Formula & Symmetry & Case & Theory & Remark & Result \\
\hline
sinoite (disilicon dinitride oxide) & - & F_O–N_O, charge +1, spin 1/2, about Cs symmetry, nucleus: F with 2 Si at 1.78 to 1.79 Å, part of the defect, 3.04 Å from the atom with the most spin & DD-PBE0 on HSE06 geometries & - & isotropic ¹⁹F hyperfine coupling a -8.52 MHz; axial ¹⁹F hyperfine coupling b (A∥ = a + 2b) 1.71 MHz; net spin on the atom (in its Voronoi cell) -0.001 electrons \\
ordered Hf0.5Zr0.5O2 & No. 7 & C_O–F_O, polar orthorhombic phase, Hf and Zr in alternate (001) planes, charge 0, spin 1/2, on the O site with 1 Hf and 2 Zr at a mean 2.11 Å and the O site with 2 Hf and 2 Zr at a mean 2.19 Å, about C1 symmetry, nucleus: F with 2 Zr at 2.20 to 2.28 Å, 1 Hf at 2.26 Å and 1 O at 2.44 Å, part of the defect, 2.82 Å from the atom with the most spin & DD-PBE0 on HSE06 geometries & this charge is never the stable one & isotropic ¹⁹F hyperfine coupling a -4.48 MHz; axial ¹⁹F hyperfine coupling b (A∥ = a + 2b) 2.57 MHz; net spin on the atom (in its Voronoi cell) 0.001 electrons \\
monoclinic ZrO2 & P21/c & Al on Zr's site next to F on O's site, charge +1, spin 1/2, on the O site with 3 Zr at a mean 2.09 Å, about C1 symmetry, nucleus: F with 2 Zr at 2.22 to 2.23 Å and 1 Al at 2.38 Å, part of the defect, 2.64 Å from the atom with the most spin & r²SCAN on HSE06 geometries & a lower, rearranged state exists; in a test radical the isotropic part was over 25% off the all-electron value & isotropic ¹⁹F hyperfine coupling a -2.79 MHz; axial ¹⁹F hyperfine coupling b (A∥ = a + 2b) 9.11 MHz \\